- PaNi2OsBe2(041) surface (space group Cmmm, orthorhombic), no spin: LDA E_vac − EF 4.53 eV